[r2SCAN+SOC] P6Sn2Sr5 [Pbam, No. 55], hole carriers (remark: The undoped crystal's own electrons and holes change the coefficient by 10 μV/K or more up to 10¹⁸ per cm³ at 600 K and up to 10¹⁹ at 900 K, and the second set's often at heavier doping and lower temperature too. Those values, of which some even have their sign reversed, hang on the gap, and on giving electrons and holes the same relaxation time. r2SCAN usually makes a gap too narrow. HSE06 gives these bands a gap of 1.02 eV): Seebeck coefficient at 600 K (doping 1e+18 per cm³) = 604 μV/K, Seebeck coefficient at 600 K (doping 1e+19 per cm³) = 424 μV/K, Seebeck coefficient at 600 K (doping 1e+20 per cm³) = 226 μV/K, Seebeck coefficient at 600 K (doping 1e+21 per cm³) = 53 μV/K
[r2SCAN+rVV10] Bi5La3Mg [P63/mcm, No. 193]: highest phonon frequency = 233 cm-1, mean phonon frequency = 88 cm-1, Debye temperature of the mean phonon frequency = 169 K, widest phonon gap = 25 cm-1, zero point energy = 16.4 meV/atom, isochoric specific heat at 298 K = 0.148 J/(g K)
[r2SCAN+SOC] Ga2Te5 [Cmc21, No. 36], hole carriers (remark: The undoped crystal's own electrons and holes change the coefficient by 10 μV/K or more up to 10¹⁹ per cm³ at 900 K, and the second set's often at heavier doping and lower temperature too. Those values hang on the gap, and on giving electrons and holes the same relaxation time. r2SCAN usually makes a gap too narrow. HSE06 gives these bands a gap of 1.12 eV): Seebeck coefficient at 900 K (doping 1e+18 per cm³) = 146 μV/K, Seebeck coefficient at 900 K (doping 1e+19 per cm³) = 496 μV/K, Seebeck coefficient at 900 K (doping 1e+20 per cm³) = 322 μV/K, Seebeck coefficient at 900 K (doping 1e+21 per cm³) = 128 μV/K
[r2SCAN+U] Cr3BO6 [Pnma]: rms displacement at 298 K (Cr, a) = 0.052 Å, rms displacement at 298 K (Cr, b) = 0.051 Å, rms displacement at 298 K (Cr, c) = 0.052 Å, rms displacement at 298 K (B, a) = 0.062 Å, rms displacement at 298 K (B, b) = 0.061 Å, rms displacement at 298 K (B, c) = 0.054 Å